Computed values

a-InGaZnO₄ at a low density of 4.75 g/cm³, O atom (neighbours Zn at 1.83 Å (which has 3 O), Ga at 1.88 Å (4 O), In at 2.08 Å (4 O); 3.21 Å from the defect) at an O vacancy (charge +2; the missing O was bonded to 2 In and 1 Zn; nearest metals Zn at 2.4 Å, Zn at 2.8 Å, In at 2.9 Å, Ga at 3.9 Å and Zn at 4.0 Å), convolved with a 1 eV broadening function, energies calibrated on the observed peak of ZnO by r2SCAN with half a core hole (remark: not checked against measurements; a learned potential made the glass; includes a lasting rearrangement of the glass) -> maximum cross-section σ_max of the 1st of 4 O K-edge absorption peaks 0.78 Mb, O K-edge XAS peak cross-section (peak 2 of 4) 1.05 Mb, O K-edge XAS peak height (absolute cross section, 3rd of 4 peaks) 0.62 Mb, O K-edge absorption cross section at the 4th of 4 peaks 0.54 Mb